Simulation summary

| Formula | Space group | Method | Energy of formation [eV/atom] |
|---|---|---|---|
| MnSbSe2Cl | C2/m, #12 | r2SCAN+rVV10 | -0.82 |